Calculated properties

r2SCAN+rVV10 gives C-doped t-HfO2 (P42/nmc, 3.12% C on cation sites) (unstressed, disorder represented by a single Hf31CO64 quasirandom cell) (remark: not checked against measurements; the tetragonal cell is distorted, and is tetragonal only on average) a shortest pseudocubic lattice parameter of 5.045 Å, a middle pseudocubic lattice parameter of 5.076 Å and a maximum pseudocubic lattice parameter of 5.192 Å.
r2SCAN+rVV10 predicts that the reaction Mo(CO)6 → MoC6O6(NH2)* (in which the surface's Si-N bond parts, with what it took from the surface in brackets) at a full inhibitor layer of butanal (bound by butanal → C4H8O*; 0.9 per nm²) on amorphous Si3N4 with 4.3 NH2 and 4.3 NH per nm² (1.16 nm² cell) (remark: not checked against measurements; from a constrained structure, not a true saddle; its edge-sharing tetrahedra may be unusually reactive; one patch of a glass that a learned potential made; the slab has a lower form) has a TS energy relative to separated reactants of 0.87 eV, an activation barrier from the adsorbed state of 1.46 eV and a change in transition-state energy due to the inhibitor (inhibited − uninhibited, most favorable site on each) of -0.13 eV.
r2SCAN + dilute-defect thermodynamics predicts that a missing Zr atom in Zr4Al3 [No. 191] (Zr(2d) site) (remark: not checked against measurements) has a low-temperature effective formation energy at exact stoichiometry of 3.74 eV.
r2SCAN+rVV10 predicts that HBr adsorbed on 4H-SiC(0001) with monolayer H termination of the top Si atoms (1.02 intact molecules per nm²) has a q_ads (Bader, net) of -0.02 e and a ΔE_vac on adsorption of 0.31 eV.